Relaxed structures from a DFT study of C on O's site next to W on Hf's site in HfO2 (P21/c)

They can include metastable forms and reference structures, such as a clean host or a free molecule. Learned potentials proposed many of the starting structures, and made any amorphous part.

A periodic cell (CHf47O95W), relaxed in HSE06:
144
Lattice="-4.2463 10.3485 -5.2284 4.2463 10.3485 5.2284 11.134 -5.1742 -5.2284" pbc="T T T"
Hf 7.772 7.533 -8.927
O 6.133 6.417 -7.949
O 6.744 4.003 -7.681
O 6.688 9.088 -7.728
O 8.535 1.685 -7.06
O 3.391 6.893 -7.04
C 8.494 6.746 -6.929
Hf -0.012 7.982 -6.754
Hf 5.121 7.972 -6.76
Hf 5.136 2.82 -6.726
Hf 7.34 0.21 -6.316
Hf 2.216 5.397 -6.31
W 7.398 5.5 -6.343
Hf 2.216 10.558 -6.311
Hf 7.345 10.559 -6.315
O 9.051 -0.889 -6.018
O 8.934 4.248 -5.993
O 3.915 4.298 -6.025
O -1.205 9.464 -6.015
O 3.929 9.466 -6.019
O 9.07 9.479 -6.025
O 5.768 1.292 -5.353
O 5.819 6.466 -5.386
O 10.891 -3.846 -5.336
O 10.892 1.334 -5.341
O 0.64 6.51 -5.337
O 10.894 6.508 -5.336
O 0.647 11.679 -5.342
O 5.779 11.672 -5.336
O 10.897 11.682 -5.343
O 6.173 3.768 -5.065
O 1.114 9.022 -5.106
O 6.24 9.005 -5.115
O -2.151 11.257 -4.457
O 8.088 0.876 -4.435
O 7.987 5.94 -4.414
O 2.97 6.068 -4.437
O 2.964 11.228 -4.426
O 8.087 11.22 -4.422
Hf 9.8 -0.218 -4.141
Hf 4.678 4.937 -4.14
Hf 9.777 4.944 -4.134
Hf -0.454 10.145 -4.137
Hf 4.677 10.134 -4.141
Hf 9.805 10.141 -4.139
Hf 9.797 15.308 -4.137
Hf 6.896 2.36 -3.697
Hf 12.018 2.372 -3.699
Hf 1.773 7.547 -3.697
Hf 6.901 7.543 -3.713
Hf 12.024 7.541 -3.699
Hf 1.784 12.724 -3.706
Hf 6.916 12.724 -3.686
Hf 12.034 12.732 -3.697
O 8.615 -1.708 -3.407
O 8.618 3.445 -3.391
O 3.477 3.472 -3.399
O 3.483 8.649 -3.404
O 8.628 8.609 -3.439
O -1.643 8.66 -3.394
O -1.645 13.821 -3.394
O 3.496 13.815 -3.407
O 8.653 13.805 -3.397
O 10.457 1.249 -2.724
O 5.326 1.253 -2.729
O 0.194 6.441 -2.722
O 5.326 6.436 -2.749
O 10.441 6.422 -2.736
O 0.213 11.62 -2.728
O 5.34 11.607 -2.725
O 10.464 11.633 -2.731
O 5.326 16.781 -2.729
O 5.803 -1.256 -2.498
O 0.672 3.922 -2.497
O 5.798 3.915 -2.478
O 10.925 3.915 -2.499
O 0.668 9.101 -2.488
O 5.812 9.089 -2.505
O 10.92 9.098 -2.501
O 0.707 14.291 -2.514
O 5.811 14.269 -2.496
O 2.519 1.7 -1.828
O 7.644 1.701 -1.801
O 12.769 1.707 -1.818
O 2.52 6.878 -1.82
O 7.649 6.872 -1.836
O 12.763 6.882 -1.819
O 2.52 12.062 -1.812
O 7.658 12.066 -1.804
O 2.523 17.236 -1.826
Hf -0.897 2.803 -1.527
Hf 4.23 2.801 -1.521
Hf 9.357 2.793 -1.516
Hf -0.919 7.985 -1.523
Hf 4.233 7.977 -1.532
Hf 9.357 7.968 -1.53
Hf -0.834 13.194 -1.521
Hf 4.237 13.156 -1.523
Hf 1.334 0.218 -1.088
Hf 1.328 5.393 -1.084
Hf 6.461 5.386 -1.091
Hf 11.583 5.383 -1.086
Hf 1.331 10.571 -1.086
Hf 6.466 10.569 -1.089
Hf 1.345 15.757 -1.088
O 3.038 4.289 -0.787
O 8.176 4.292 -0.79
O 13.296 4.292 -0.796
O 3.037 9.463 -0.791
O 8.171 9.459 -0.805
O 3.051 14.651 -0.792
O 4.89 6.503 -0.124
O 10.011 6.498 -0.119
O 4.888 11.68 -0.114
O 0.235 3.843 0.115
O 5.36 3.843 0.117
O 10.497 3.838 0.123
O 0.186 9.024 0.111
O 5.361 9.019 0.111
O 10.49 9.003 0.114
O 0.258 14.205 0.121
O 5.361 14.195 0.121
O 0.235 19.368 0.122
O 12.324 6.046 0.796
O 2.076 6.061 0.795
O 7.207 6.056 0.792
O 2.077 11.228 0.798
O 7.207 11.227 0.792
O 2.088 16.427 0.789
Hf 3.787 4.96 1.085
Hf 8.923 4.96 1.089
Hf 3.791 10.132 1.086
Hf 8.922 10.131 1.083
Hf 3.792 15.312 1.092
Hf 6.021 7.548 1.521
Hf 11.147 7.544 1.529
Hf 6.019 12.719 1.527
O 2.595 8.646 1.819
O 7.731 8.645 1.819
O 2.599 13.822 1.822
O 4.446 6.44 2.495
O 4.443 11.607 2.501
O 4.919 9.094 2.728
Hf 3.349 7.978 3.7

A periodic cell (CHf47O95W, charge -1, net moment 1 μB), relaxed in HSE06:
144
Lattice="-4.2463 10.3485 -5.2284 4.2463 10.3485 5.2284 11.134 -5.1742 -5.2284" pbc="T T T"
Hf 7.747 7.509 -8.939
O 6.02 6.681 -8.176
C 6.817 4.091 -7.672
O 6.684 9.142 -7.732
O 8.557 1.685 -7.064
O 8.429 6.797 -7.037
O 3.388 6.892 -7.044
Hf 5.159 2.858 -6.761
Hf -0.019 7.969 -6.76
Hf 5.138 7.967 -6.781
Hf 7.344 0.232 -6.32
W 7.335 5.211 -6.297
Hf 2.222 5.395 -6.316
Hf 2.221 10.551 -6.304
Hf 7.338 10.569 -6.317
O 9.046 -0.891 -6.018
O 3.914 4.281 -5.991
O 9.092 4.306 -6.01
O 9.032 9.444 -6.01
O -1.188 9.467 -6.036
O 3.924 9.468 -6.008
O 10.926 -3.863 -5.408
O 5.825 6.45 -5.424
O 10.885 11.672 -5.35
O 10.908 1.327 -5.348
O 5.782 1.353 -5.337
O 0.644 6.502 -5.344
O 10.888 6.495 -5.333
O 0.647 11.678 -5.337
O 5.776 11.674 -5.344
O 1.12 9.014 -5.111
O 6.244 8.997 -5.117
O 6.269 3.864 -5.044
O 8.103 0.911 -4.452
O -2.154 11.23 -4.459
O 8.1 6.015 -4.359
O 2.969 6.072 -4.439
O 2.958 11.226 -4.42
O 8.096 11.233 -4.433
Hf 9.797 -0.214 -4.137
Hf 4.671 4.966 -4.136
Hf 9.811 4.957 -4.116
Hf -0.461 10.127 -4.145
Hf 4.679 10.128 -4.145
Hf 9.808 10.135 -4.137
Hf 9.82 15.356 -4.131
Hf 6.912 2.362 -3.682
Hf 12.03 2.37 -3.702
Hf 1.774 7.549 -3.698
Hf 6.926 7.526 -3.729
Hf 12.026 7.547 -3.701
Hf 1.765 12.715 -3.689
Hf 6.927 12.729 -3.692
Hf 12.017 12.748 -3.711
O 8.539 -1.612 -3.381
O 3.485 3.484 -3.394
O 8.624 3.457 -3.395
O -1.592 8.6 -3.437
O 3.486 8.644 -3.403
O 8.621 8.636 -3.411
O -1.671 13.801 -3.376
O 3.48 13.815 -3.41
O 8.609 13.853 -3.402
O 5.336 6.444 -2.758
O 5.332 1.258 -2.725
O 10.452 1.28 -2.733
O 0.213 6.424 -2.729
O 10.463 6.437 -2.718
O 0.188 11.591 -2.72
O 5.335 11.615 -2.736
O 10.462 11.606 -2.731
O 5.321 16.782 -2.73
O 5.782 -1.25 -2.493
O 0.68 3.916 -2.5
O 5.795 3.921 -2.473
O 10.939 3.921 -2.491
O 0.695 9.086 -2.494
O 5.809 9.101 -2.508
O 10.934 9.095 -2.496
O 0.645 14.24 -2.482
O 5.801 14.274 -2.499
O 2.532 1.7 -1.84
O 7.651 1.701 -1.806
O 12.777 1.701 -1.821
O 2.532 6.867 -1.819
O 7.629 6.903 -1.8
O 12.781 6.879 -1.824
O 2.517 12.05 -1.815
O 7.664 12.063 -1.831
O 2.51 17.226 -1.822
Hf -0.89 2.804 -1.533
Hf 4.235 2.799 -1.519
Hf 9.367 2.801 -1.52
Hf -0.886 7.966 -1.536
Hf 4.245 7.981 -1.534
Hf 9.357 7.981 -1.522
Hf -0.963 13.106 -1.521
Hf 4.235 13.15 -1.534
Hf 1.344 0.208 -1.112
Hf 1.337 5.383 -1.083
Hf 6.463 5.394 -1.085
Hf 11.591 5.396 -1.076
Hf 1.326 10.558 -1.084
Hf 6.474 10.58 -1.107
Hf 1.321 15.725 -1.086
O 3.035 4.271 -0.771
O 8.171 4.297 -0.795
O 13.293 4.293 -0.795
O 3.047 9.464 -0.799
O 8.18 9.482 -0.801
O 3.043 14.637 -0.804
O 4.885 6.498 -0.123
O 9.991 6.511 -0.117
O 4.894 11.679 -0.131
O 0.225 3.833 0.113
O 5.357 3.842 0.134
O 10.485 3.843 0.117
O 0.248 9.011 0.118
O 5.368 9.015 0.103
O 10.483 9.029 0.115
O 0.222 14.18 0.116
O 5.36 14.193 0.112
O 0.248 19.359 0.069
O 2.079 6.046 0.802
O 7.2 6.045 0.801
O 12.296 6.067 0.787
O 2.079 11.228 0.793
O 7.21 11.238 0.785
O 2.073 16.381 0.785
Hf 3.779 4.935 1.109
Hf 8.921 4.961 1.088
Hf 3.798 10.132 1.074
Hf 8.918 10.141 1.085
Hf 3.785 15.312 1.079
Hf 6.014 7.54 1.521
Hf 11.144 7.561 1.534
Hf 6.025 12.726 1.518
O 2.609 8.643 1.816
O 7.728 8.64 1.807
O 2.609 13.812 1.814
O 4.447 6.419 2.494
O 4.46 11.606 2.469
O 4.925 9.088 2.706
Hf 3.351 7.987 3.703

A periodic cell (CHf47O95W, charge -2, net moment 2 μB), relaxed in HSE06:
144
Lattice="-4.2463 10.3485 -5.2284 4.2463 10.3485 5.2284 11.134 -5.1742 -5.2284" pbc="T T T"
W 7.68 7.6 -8.871
O 6.148 6.383 -7.931
C 6.796 9.079 -7.784
O 6.698 3.895 -7.723
O 8.545 1.686 -7.051
O 8.531 6.825 -7.131
O 3.382 6.864 -7.07
Hf 5.118 2.792 -6.754
Hf -0.017 7.971 -6.757
Hf 5.18 8.026 -6.798
Hf 7.311 10.531 -6.36
Hf 7.369 0.206 -6.282
Hf 2.228 5.401 -6.33
Hf 7.332 5.389 -6.328
Hf 2.224 10.555 -6.313
O 9.042 -0.926 -6.009
O 3.935 4.294 -6.026
O 9.049 4.278 -6.018
O -1.201 9.46 -6.035
O 3.913 9.468 -5.999
O 9.087 9.465 -6.008
O 10.89 6.512 -5.36
O 0.648 11.68 -5.352
O 10.891 -3.821 -5.295
O 5.759 1.323 -5.343
O 10.922 1.334 -5.349
O 0.644 6.5 -5.348
O 5.79 6.503 -5.33
O 5.746 11.685 -5.328
O 10.901 11.683 -5.34
O 6.247 3.837 -5.115
O 1.114 9.012 -5.114
O 6.228 9.031 -5.05
O 8.112 6.089 -4.466
O 8.09 0.895 -4.429
O 2.96 6.055 -4.436
O -2.149 11.201 -4.444
O 2.95 11.232 -4.426
O 8.103 11.234 -4.394
Hf 9.884 -0.272 -4.098
Hf 4.681 4.966 -4.149
Hf 9.8 4.964 -4.143
Hf -0.48 10.145 -4.146
Hf 4.671 10.133 -4.138
Hf 9.793 10.133 -4.14
Hf 9.811 15.31 -4.132
Hf 6.918 2.359 -3.703
Hf 12.023 2.358 -3.698
Hf 6.895 7.548 -3.705
Hf 1.774 7.551 -3.703
Hf 12.027 7.557 -3.704
Hf 1.768 12.716 -3.704
Hf 6.909 12.707 -3.71
Hf 12.03 12.713 -3.697
O -1.65 13.772 -3.466
O 8.522 -1.654 -3.398
O 3.494 3.462 -3.427
O 8.59 3.512 -3.394
O -1.629 8.619 -3.408
O 8.61 8.645 -3.398
O 3.478 8.65 -3.394
O 3.482 13.818 -3.408
O 8.617 13.817 -3.404
O 5.331 1.258 -2.736
O 10.409 1.364 -2.742
O 0.205 6.425 -2.737
O 5.325 6.437 -2.728
O 10.455 6.447 -2.737
O 0.219 11.594 -2.733
O 5.33 11.607 -2.719
O 10.466 11.603 -2.72
O 5.298 16.778 -2.733
O 5.779 -1.253 -2.495
O 0.689 3.921 -2.544
O 5.797 3.93 -2.498
O 10.934 3.948 -2.501
O 0.68 9.084 -2.485
O 5.795 9.091 -2.471
O 10.933 9.089 -2.492
O 0.652 14.255 -2.501
O 5.805 14.271 -2.508
O 2.53 1.712 -1.832
O 7.636 1.722 -1.807
O 12.784 1.704 -1.84
O 2.522 6.887 -1.83
O 7.648 6.873 -1.823
O 12.784 6.872 -1.829
O 2.525 12.056 -1.817
O 7.637 12.063 -1.803
O 2.509 17.226 -1.814
Hf -0.93 13.146 -1.56
Hf -0.878 2.809 -1.525
Hf 4.241 2.801 -1.534
Hf 9.372 2.8 -1.527
Hf -0.887 7.971 -1.52
Hf 4.225 7.978 -1.518
Hf 9.361 7.98 -1.526
Hf 4.24 13.154 -1.533
Hf 1.333 5.378 -1.097
Hf 6.458 5.391 -1.083
Hf 11.593 5.398 -1.091
Hf 1.331 10.567 -1.088
Hf 6.455 10.564 -1.081
Hf 1.318 15.728 -1.085
Hf 1.349 0.243 -1.042
O 3.074 4.315 -0.827
O 8.167 4.301 -0.787
O 13.303 4.296 -0.797
O 3.045 9.472 -0.784
O 8.16 9.463 -0.793
O 3.044 14.641 -0.805
O 4.892 6.51 -0.113
O 10.011 6.498 -0.124
O 4.883 11.68 -0.107
O 0.285 3.839 0.011
O 5.367 3.842 0.118
O 10.497 3.842 0.112
O 0.236 9.026 0.122
O 5.355 9.022 0.132
O 10.468 9.014 0.114
O 0.259 14.194 0.12
O 5.363 14.183 0.098
O 0.236 19.365 0.125
O 2.104 6.074 0.767
O 7.201 6.056 0.801
O 12.334 6.054 0.786
O 2.077 11.237 0.793
O 7.201 11.221 0.799
O 2.083 16.398 0.788
Hf 3.766 4.938 1.08
Hf 8.92 4.959 1.082
Hf 3.791 10.136 1.104
Hf 8.918 10.129 1.09
Hf 3.799 15.306 1.073
Hf 6.008 7.544 1.537
Hf 11.157 7.543 1.541
Hf 6.022 12.723 1.525
O 7.723 8.637 1.816
O 2.603 8.654 1.821
O 2.61 13.823 1.817
O 4.443 6.417 2.499
O 4.45 11.609 2.515
O 4.92 9.093 2.741
Hf 3.344 7.977 3.7

A periodic cell (CHf47O95W), relaxed in DD-r2SCAN (22% exact exchange):
144
Lattice="-4.2408 10.328 -5.2028 4.2408 10.328 5.2028 11.0645 -5.164 -5.2028" pbc="T T T"
Hf 7.706 7.52 -8.887
O 6.074 6.401 -7.907
O 6.695 3.996 -7.651
O 6.64 9.07 -7.696
O 8.46 1.699 -7.01
O 3.34 6.9 -6.988
C 8.419 6.747 -6.877
Hf 5.094 2.811 -6.695
Hf -0.029 7.962 -6.722
Hf 5.076 7.953 -6.727
Hf 7.284 0.206 -6.286
Hf 2.186 5.382 -6.28
W 7.34 5.489 -6.308
Hf 2.185 10.534 -6.281
Hf 7.289 10.533 -6.285
O 9.004 -0.868 -6.007
O 3.894 4.309 -6.016
O 8.884 4.251 -5.972
O -1.202 9.463 -6.004
O 3.907 9.469 -6.009
O 9.023 9.479 -6.014
O 5.765 6.454 -5.352
O 10.816 -3.836 -5.306
O 5.719 1.292 -5.322
O 10.817 1.333 -5.31
O 0.616 6.499 -5.307
O 10.819 6.496 -5.305
O 0.623 11.658 -5.312
O 5.73 11.651 -5.305
O 10.822 11.66 -5.312
O 1.101 9.002 -5.087
O 6.201 8.985 -5.096
O 6.138 3.76 -5.049
O 8.022 0.854 -4.396
O 7.921 5.908 -4.372
O 2.928 6.034 -4.398
O -2.165 11.217 -4.423
O 2.922 11.184 -4.387
O 8.021 11.175 -4.383
Hf 9.742 -0.215 -4.121
Hf 4.647 4.931 -4.122
Hf 9.719 4.936 -4.112
Hf -0.461 10.127 -4.118
Hf 4.644 10.117 -4.121
Hf 9.747 10.124 -4.119
Hf 9.739 15.28 -4.117
Hf 6.851 2.36 -3.68
Hf 11.948 2.37 -3.682
Hf 1.753 7.535 -3.68
Hf 6.856 7.531 -3.696
Hf 11.953 7.529 -3.682
Hf 1.764 12.701 -3.69
Hf 6.871 12.701 -3.669
Hf 11.962 12.71 -3.679
O 8.577 -1.725 -3.408
O 3.464 3.445 -3.402
O 8.581 3.417 -3.39
O -1.634 8.628 -3.393
O 3.472 8.611 -3.407
O 8.592 8.57 -3.442
O -1.634 13.774 -3.394
O 3.484 13.766 -3.41
O 8.615 13.756 -3.4
O 5.286 1.249 -2.712
O 10.392 1.244 -2.705
O 0.179 6.426 -2.704
O 5.286 6.42 -2.73
O 10.377 6.406 -2.717
O 0.198 11.593 -2.711
O 5.3 11.581 -2.707
O 10.399 11.605 -2.713
O 5.286 16.745 -2.711
O 5.774 -1.252 -2.492
O 0.668 3.915 -2.491
O 5.77 3.909 -2.473
O 10.872 3.909 -2.492
O 0.664 9.083 -2.482
O 5.784 9.072 -2.499
O 10.867 9.081 -2.495
O 5.782 14.241 -2.49
O 0.703 14.264 -2.508
O 2.488 1.715 -1.804
O 7.587 1.719 -1.774
O 12.688 1.723 -1.792
O 2.489 6.884 -1.794
O 7.593 6.879 -1.809
O 12.682 6.887 -1.793
O 2.488 12.058 -1.786
O 7.601 12.061 -1.779
O 2.492 17.222 -1.801
Hf -0.895 2.793 -1.52
Hf 4.207 2.792 -1.516
Hf 9.309 2.783 -1.508
Hf 9.31 7.949 -1.523
Hf -0.917 7.965 -1.516
Hf 4.211 7.957 -1.526
Hf 4.213 13.126 -1.516
Hf -0.831 13.163 -1.514
Hf 1.323 0.213 -1.085
Hf 1.317 5.379 -1.08
Hf 6.425 5.372 -1.087
Hf 11.522 5.369 -1.082
Hf 1.321 10.545 -1.081
Hf 6.431 10.544 -1.085
Hf 1.334 15.723 -1.084
O 3.035 4.299 -0.802
O 8.149 4.304 -0.805
O 13.244 4.303 -0.811
O 3.036 9.464 -0.807
O 8.144 9.461 -0.821
O 3.048 14.641 -0.808
O 4.86 6.492 -0.118
O 9.956 6.488 -0.113
O 4.858 11.658 -0.11
O 0.241 3.832 0.109
O 5.341 3.833 0.11
O 10.453 3.828 0.116
O 0.195 9.004 0.105
O 5.343 8.998 0.103
O 10.446 8.983 0.107
O 0.265 14.174 0.114
O 5.342 14.165 0.114
O 0.241 19.328 0.115
O 2.054 6.028 0.809
O 7.16 6.023 0.805
O 12.251 6.014 0.81
O 2.056 11.186 0.811
O 7.16 11.185 0.805
O 2.067 16.377 0.8
Hf 3.774 4.953 1.079
Hf 8.885 4.953 1.083
Hf 3.778 10.114 1.08
Hf 8.884 10.114 1.076
Hf 3.778 15.285 1.086
Hf 5.995 7.536 1.512
Hf 11.096 7.532 1.521
Hf 5.993 12.697 1.518
O 2.602 8.608 1.791
O 7.714 8.606 1.791
O 2.606 13.775 1.795
O 4.425 6.425 2.488
O 4.423 11.581 2.492
O 4.91 9.077 2.708
Hf 3.346 7.958 3.681

A periodic cell (CHf47O95W, charge -1, net moment 1 μB), relaxed in DD-r2SCAN (22% exact exchange):
144
Lattice="-4.2408 10.328 -5.2028 4.2408 10.328 5.2028 11.0645 -5.164 -5.2028" pbc="T T T"
Hf 7.684 7.501 -8.894
O 5.966 6.665 -8.125
O 6.637 9.125 -7.699
C 6.767 4.086 -7.635
O 8.486 1.699 -7.013
O 8.363 6.802 -6.989
O 3.34 6.898 -6.991
Hf 5.114 2.848 -6.725
Hf -0.036 7.953 -6.725
Hf 5.094 7.952 -6.744
Hf 7.29 0.229 -6.289
W 7.283 5.203 -6.27
Hf 2.191 5.382 -6.283
Hf 2.19 10.53 -6.272
Hf 7.283 10.547 -6.286
O 8.999 -0.87 -6.004
O 3.887 4.29 -5.975
O 9.046 4.317 -5.992
O 8.985 9.446 -5.996
O -1.184 9.471 -6.023
O 3.902 9.472 -5.993
O 10.853 -3.851 -5.375
O 5.774 6.441 -5.389
O 10.833 1.328 -5.315
O 5.732 1.351 -5.306
O 0.619 6.493 -5.312
O 10.814 6.486 -5.3
O 0.624 11.659 -5.305
O 5.727 11.655 -5.311
O 10.812 11.653 -5.318
O 1.107 8.996 -5.09
O 6.206 8.98 -5.096
O 6.226 3.851 -5.022
O 8.038 0.893 -4.414
O 2.928 6.042 -4.399
O -2.165 11.196 -4.424
O 2.917 11.186 -4.379
O 8.03 11.192 -4.393
O 8.033 5.985 -4.316
Hf 9.74 -0.208 -4.116
Hf 4.64 4.961 -4.115
Hf 9.752 4.951 -4.094
Hf -0.468 10.113 -4.123
Hf 4.646 10.113 -4.123
Hf 9.75 10.12 -4.115
Hf 9.761 15.331 -4.111
Hf 6.865 2.362 -3.663
Hf 11.96 2.371 -3.683
Hf 1.754 7.539 -3.68
Hf 6.879 7.516 -3.709
Hf 11.956 7.537 -3.682
Hf 1.746 12.695 -3.67
Hf 6.881 12.709 -3.673
Hf 11.95 12.725 -3.693
O 8.499 -1.622 -3.378
O 8.586 3.432 -3.393
O 3.473 3.46 -3.393
O -1.58 8.568 -3.436
O 3.474 8.608 -3.403
O 8.584 8.6 -3.411
O -1.658 13.76 -3.374
O 3.469 13.77 -3.411
O 8.571 13.808 -3.402
O 5.293 1.255 -2.705
O 10.388 1.276 -2.713
O 0.199 6.411 -2.71
O 5.296 6.43 -2.737
O 10.399 6.423 -2.698
O 0.175 11.569 -2.701
O 5.295 11.591 -2.717
O 10.398 11.582 -2.712
O 5.282 16.748 -2.71
O 5.754 -1.244 -2.485
O 0.677 3.913 -2.492
O 5.767 3.917 -2.465
O 10.885 3.916 -2.483
O 0.691 9.073 -2.485
O 5.782 9.086 -2.5
O 10.881 9.08 -2.488
O 0.644 14.217 -2.474
O 5.773 14.249 -2.491
O 2.501 1.718 -1.814
O 7.595 1.72 -1.778
O 12.697 1.719 -1.793
O 2.502 6.875 -1.792
O 7.573 6.912 -1.772
O 12.701 6.886 -1.798
O 2.487 12.049 -1.787
O 7.608 12.058 -1.805
O 2.479 17.215 -1.794
Hf -0.887 2.796 -1.526
Hf 4.213 2.793 -1.51
Hf 9.318 2.795 -1.511
Hf -0.883 7.95 -1.526
Hf 4.222 7.963 -1.525
Hf 9.309 7.963 -1.513
Hf -0.958 13.08 -1.513
Hf 4.212 13.122 -1.525
Hf 1.334 0.207 -1.107
Hf 1.326 5.371 -1.077
Hf 6.427 5.381 -1.079
Hf 11.53 5.384 -1.071
Hf 1.317 10.536 -1.078
Hf 6.438 10.556 -1.1
Hf 1.311 15.693 -1.081
O 3.033 4.284 -0.783
O 8.144 4.31 -0.807
O 13.241 4.305 -0.808
O 3.045 9.468 -0.813
O 8.153 9.485 -0.814
O 3.042 14.631 -0.818
O 4.855 6.489 -0.115
O 9.938 6.502 -0.11
O 4.865 11.659 -0.124
O 0.232 3.826 0.108
O 5.339 3.835 0.129
O 10.442 3.836 0.112
O 0.256 8.993 0.115
O 5.35 8.997 0.098
O 10.441 9.01 0.111
O 0.229 14.152 0.111
O 5.341 14.165 0.108
O 0.255 19.321 0.065
O 2.058 6.017 0.815
O 7.154 6.015 0.817
O 12.228 6.039 0.801
O 2.059 11.188 0.807
O 7.165 11.198 0.799
O 2.053 16.33 0.8
Hf 3.768 4.932 1.104
Hf 8.883 4.956 1.085
Hf 3.785 10.117 1.07
Hf 8.881 10.126 1.08
Hf 3.773 15.286 1.076
Hf 5.989 7.531 1.514
Hf 11.093 7.551 1.527
Hf 6 12.705 1.51
O 2.617 8.607 1.791
O 7.711 8.605 1.781
O 2.617 13.767 1.787
O 4.427 6.407 2.488
O 4.44 11.583 2.463
O 4.917 9.074 2.688
Hf 3.349 7.969 3.686

A periodic cell (CHf47O95W, charge -2, net moment 2 μB), relaxed in DD-r2SCAN (22% exact exchange):
144
Lattice="-4.2408 10.328 -5.2028 4.2408 10.328 5.2028 11.0645 -5.164 -5.2028" pbc="T T T"
W 7.622 7.587 -8.829
O 6.091 6.367 -7.889
O 6.65 3.89 -7.69
C 6.737 9.066 -7.749
O 8.466 6.822 -7.081
O 8.47 1.702 -7.002
O 3.331 6.87 -7.019
Hf 5.134 8.008 -6.762
Hf 5.075 2.785 -6.72
Hf -0.034 7.952 -6.723
Hf 7.312 0.204 -6.254
Hf 2.198 5.388 -6.3
Hf 7.277 5.375 -6.298
Hf 2.193 10.531 -6.282
Hf 7.257 10.507 -6.328
O 8.994 -0.903 -6.001
O 3.914 4.307 -6.014
O 9 4.285 -6.003
O -1.196 9.462 -6.025
O 3.886 9.465 -5.983
O 9.038 9.463 -5.992
O 10.818 -3.813 -5.268
O 5.709 1.324 -5.312
O 10.847 1.333 -5.319
O 0.62 6.49 -5.317
O 5.741 6.493 -5.3
O 10.817 6.501 -5.328
O 0.623 11.659 -5.321
O 5.697 11.664 -5.298
O 10.826 11.661 -5.309
O 6.208 3.828 -5.094
O 1.101 8.993 -5.094
O 6.188 9.012 -5.028
O 8.024 0.877 -4.392
O 2.92 6.024 -4.397
O 8.047 6.059 -4.427
O -2.162 11.159 -4.408
O 2.909 11.19 -4.386
O 8.037 11.192 -4.352
Hf 9.823 -0.264 -4.08
Hf 4.649 4.96 -4.129
Hf 9.743 4.957 -4.122
Hf -0.485 10.128 -4.126
Hf 4.638 10.116 -4.116
Hf 9.735 10.116 -4.118
Hf 9.752 15.283 -4.112
Hf 6.871 2.359 -3.685
Hf 11.953 2.358 -3.681
Hf 1.753 7.54 -3.685
Hf 6.849 7.537 -3.686
Hf 11.957 7.545 -3.686
Hf 1.748 12.695 -3.686
Hf 6.863 12.685 -3.692
Hf 11.96 12.691 -3.68
O -1.635 13.732 -3.462
O 8.481 -1.668 -3.4
O 3.482 3.435 -3.429
O 8.551 3.488 -3.391
O -1.615 8.583 -3.41
O 3.465 8.613 -3.394
O 8.573 8.608 -3.397
O 3.471 13.77 -3.409
O 8.578 13.771 -3.405
O 5.291 1.253 -2.717
O 10.346 1.361 -2.726
O 0.191 6.41 -2.719
O 5.285 6.423 -2.709
O 10.39 6.432 -2.718
O 0.206 11.57 -2.715
O 5.29 11.582 -2.701
O 10.401 11.578 -2.702
O 5.258 16.741 -2.715
O 5.75 -1.249 -2.488
O 0.686 3.915 -2.536
O 5.768 3.924 -2.491
O 10.881 3.941 -2.495
O 0.677 9.069 -2.479
O 5.766 9.075 -2.464
O 10.88 9.074 -2.485
O 0.652 14.23 -2.494
O 5.778 14.245 -2.501
O 2.499 1.728 -1.807
O 7.581 1.736 -1.781
O 12.705 1.718 -1.814
O 2.491 6.893 -1.804
O 7.592 6.879 -1.795
O 12.703 6.878 -1.803
O 2.495 12.052 -1.79
O 7.58 12.061 -1.775
O 2.478 17.213 -1.787
Hf -0.924 13.118 -1.551
Hf -0.875 2.8 -1.518
Hf 4.217 2.793 -1.526
Hf 9.323 2.793 -1.518
Hf -0.885 7.951 -1.513
Hf 4.202 7.959 -1.51
Hf 9.313 7.961 -1.518
Hf 4.217 13.125 -1.525
Hf 1.323 5.365 -1.093
Hf 6.421 5.377 -1.078
Hf 11.532 5.385 -1.086
Hf 1.321 10.543 -1.083
Hf 6.419 10.54 -1.076
Hf 1.309 15.694 -1.081
Hf 1.338 0.238 -1.04
O 3.07 4.325 -0.84
O 8.139 4.312 -0.8
O 13.251 4.307 -0.811
O 3.043 9.474 -0.798
O 8.132 9.465 -0.807
O 3.043 14.634 -0.82
O 4.862 6.499 -0.107
O 9.956 6.488 -0.118
O 4.854 11.66 -0.103
O 0.286 3.83 0.007
O 5.348 3.832 0.112
O 10.453 3.832 0.106
O 0.243 9.006 0.115
O 5.337 9.003 0.126
O 10.424 8.995 0.108
O 0.265 14.163 0.113
O 5.345 14.154 0.092
O 0.242 19.324 0.119
O 2.085 6.046 0.777
O 7.154 6.023 0.816
O 12.262 6.022 0.798
O 2.056 11.194 0.807
O 7.154 11.178 0.813
O 2.062 16.345 0.802
Hf 3.755 4.934 1.075
Hf 8.881 4.952 1.077
Hf 3.779 10.12 1.099
Hf 8.88 10.113 1.085
Hf 3.787 15.279 1.068
Hf 5.982 7.533 1.529
Hf 11.103 7.531 1.532
Hf 5.997 12.701 1.515
O 2.611 8.618 1.795
O 7.706 8.599 1.788
O 2.618 13.774 1.788
O 4.424 6.404 2.492
O 4.431 11.583 2.506
O 4.912 9.077 2.723
Hf 3.342 7.957 3.683
